Task: estimate the vdW-DF-cx result for rock-salt magnesium telluride (remark: doubtful).
Answer: hole mass (harmonic mean over directions) 0.440 m_e

Q: What does HSE06 hybrid DFT give for Cs3Al2GaBi3H3 (R3, rhombohedral) (remark: doubtful)?
A: The hole mass (harmonic mean over directions) is 0.112 m_e.

Q: What does HSE06 hybrid DFT give for AlGaBi2O8 (Immm)?
A: The hole mass (harmonic mean over directions) is 1.357 m_e and the energy of mixing from GaBiO4 and AlBiO4 in the Cmmm structure is 1.649 meV/atom.

Task: estimate the r2SCAN meta-GGA result for CsScCdBr6 (P312) (remark: doubtful).
Answer: hole mass (harmonic mean over directions) 3.809 m_e

Q: What does r2SCAN meta-GGA give for Ga5AlP4Sb2 (Cm, monoclinic) (remark: doubtful: the gap is so narrow that the bands may be inverted)?
A: The hole mass (harmonic mean over directions) is 0.172 m_e.

Q: What does r2SCAN meta-GGA give for Cs2KMoBr4Cl2 (I4/mmm) (remark: doubtful)?
A: The hole mass (harmonic mean over directions) is 2.913 m_e.

Q: What does PBEsol+D3(BJ) give for Ga2Se3 (C2/m)?
A: The hole mass (harmonic mean over directions) is 0.554 m_e.

Task: estimate the r²SCAN+rVV10 result for In2SSe2 (C2/m).
Answer: hole mass (harmonic mean over directions) 0.749 m_e